Relaxed structures from a DFT study of the aqueous cleavage of the Si-O bond of Si(OH)2F-OSiH3 (a cluster model of SiO2) by HF2⁻; 6 further explicit waters

They can include metastable forms and fragments. Learned potentials proposed many of the starting structures.

The reactants' complex (3 F, 18 H, 9 O and 2 Si atoms, charge -1, singlet), relaxed in B3LYP-D4 in a continuum of water:
32
pbc="F F F"
O 1.147 -1.475 0.886
Si 0.891 -0.149 1.77
O 0.555 1.192 0.928
F 2.274 0.062 2.572
O -0.269 -0.346 2.871
Si -1.563 0.188 3.74
F 2.315 -0.269 -2.737
F -0.566 -2.173 -0.804
O 3.463 -1.659 -0.76
O -2.822 -1.198 0.141
O -0.045 -0.824 -2.796
O -0.938 1.58 -2.382
O 1.682 1.84 -1.363
O -2.138 1.463 0.086
H 0.45 -1.777 0.212
H 1.042 1.419 0.08
H -1.735 1.647 3.547
H -2.774 -0.529 3.28
H -1.316 -0.108 5.17
H -1.47 1.564 -1.546
H 3.085 -1.159 -1.522
H 2.732 -1.658 -0.11
H -1.986 -1.62 -0.186
H -2.946 -1.537 1.04
H -0.268 -1.403 -1.966
H 0.996 -0.628 -2.789
H -0.063 1.919 -2.095
H -0.483 0.087 -2.655
H 2.03 1.068 -1.891
H 2.387 2.505 -1.345
H -1.242 1.46 0.481
H -2.427 0.519 0.143

The products' complex (3 F, 18 H, 9 O and 2 Si atoms, charge -1, singlet), relaxed in B3LYP-D4 in a continuum of water:
32
pbc="F F F"
O 0.982 -1.763 1.345
Si 2.108 -0.797 0.737
O 1.74 0.752 0.534
F 3.345 -0.842 1.751
O -0.492 -0.788 -2.131
Si 0.446 -1.368 -3.364
F 2.675 -1.407 -0.637
F 0.017 1.493 -1.125
O 1.229 2.639 -3.211
O 0.332 1.917 2.793
O -0.643 -0.617 3.48
O -1.244 -2.108 0.129
O -2.687 -0.289 1.594
O -1.698 2.107 0.843
H -1.06 -1.678 -0.741
H 1.052 1.06 -0.15
H -0.301 -1.321 -4.647
H 1.684 -0.562 -3.501
H 0.784 -2.779 -3.064
H -0.323 0.134 -1.771
H 0.782 2.227 -2.434
H 1.797 1.937 -3.561
H 0.952 1.643 2.089
H -0.002 1.058 3.146
H -0.015 -1.105 2.914
H -1.451 -0.555 2.923
H -1.853 -1.489 0.6
H 0.097 -1.93 0.85
H -2.423 0.619 1.279
H -3.65 -0.276 1.698
H -1.045 2.17 1.577
H -1.135 1.916 0.055

An intermediate (3 F, 18 H, 9 O and 2 Si atoms, charge -1, singlet), relaxed in B3LYP-D4 in a continuum of water:
32
pbc="F F F"
O -0.809 -1.097 0.295
Si -0.982 0.097 1.455
O -0.424 1.669 1.23
F 0.602 -0.331 2.121
O -1.708 -0.296 2.897
Si -1.178 -0.868 4.345
F 0.932 -1.344 -2.849
F -2.457 0.542 0.759
O 2.03 0.843 -1.903
O -0.067 2.565 -1.367
O -1.358 -0.994 -2.208
O -1.998 1.43 -2.828
O 1.5 -2.41 -0.416
O 2.904 -0.14 0.578
H 0.048 -1.586 0.233
H 0.466 1.816 1.583
H -0.528 -2.195 4.206
H -0.231 0.073 4.993
H -2.371 -1.012 5.215
H -2.863 1.688 -2.475
H 2.725 1.155 -2.503
H 1.654 0.024 -2.326
H 0.707 2.003 -1.61
H -0.259 2.305 -0.436
H -1.261 -1.006 -1.192
H -0.352 -1.143 -2.555
H -1.324 1.928 -2.281
H -1.651 -0.05 -2.467
H 2.155 -1.769 -0.066
H 1.349 -2.109 -1.342
H 2.619 0.295 -0.257
H 2.129 -0.087 1.171

An intermediate (3 F, 18 H, 9 O and 2 Si atoms, charge -1, singlet), relaxed in B3LYP-D4 in a continuum of water:
32
pbc="F F F"
O 1.403 -0.979 0.418
Si 1.721 0.649 0.495
O 0.622 1.742 1.093
F 3.195 1.188 -0.022
O 1.131 0.896 -1.217
Si 2.033 1.301 -2.553
F 2.364 0.446 2.05
F -1.201 0.716 -1.702
O -1.313 0.394 2.625
O -1.069 3.231 -0.508
O -1.842 -2.806 0.319
O 0.086 -2.297 -1.574
O -2.825 -0.208 0.37
O -0.057 -2.115 2.383
H 0.551 -3.12 -1.785
H 0.066 2.256 0.463
H 2.605 2.663 -2.433
H 3.12 0.322 -2.785
H 1.099 1.272 -3.705
H -0.18 0.757 -1.471
H -0.899 -0.493 2.71
H -0.624 0.933 2.175
H -1.403 2.487 -1.044
H -1.826 3.512 0.029
H -1.255 -2.751 1.104
H -2.287 -1.924 0.311
H -0.64 -2.563 -0.952
H 0.987 -1.348 -0.399
H -2.341 0.053 1.191
H -2.277 0.146 -0.357
H 0.457 -2.612 3.036
H 0.597 -1.75 1.732

An intermediate (3 F, 18 H, 9 O and 2 Si atoms, charge -1, singlet), relaxed in B3LYP-D4 in a continuum of water:
32
pbc="F F F"
O 1.34 -1.11 0.46
Si 1.79 0.466 0.609
O 0.746 1.633 1.118
F 3.263 0.91 0.045
O 1.242 0.784 -1.229
Si 2.231 1.131 -2.548
F 2.401 0.228 2.145
F -1.105 0.58 -1.729
O -1.344 0.444 2.624
O -0.983 2.974 -0.514
O -2.127 -2.784 0.469
O -0.286 -2.036 -1.496
O -2.81 -0.092 0.299
O -0.227 -2.14 2.448
H -0.937 -2.429 -0.866
H 0.199 2.144 0.47
H 2.881 2.446 -2.363
H 3.24 0.064 -2.711
H 1.326 1.167 -3.718
H 0.201 0.69 -1.444
H -0.988 -0.466 2.726
H -0.608 0.938 2.205
H -0.572 3.619 -1.11
H -1.176 2.191 -1.079
H -1.508 -2.732 1.228
H -2.487 -1.866 0.409
H -0.69 -1.176 -1.738
H 0.826 -1.414 -0.335
H -2.336 0.16 1.126
H -2.2 0.166 -0.427
H 0.244 -2.65 3.123
H 0.458 -1.839 1.802
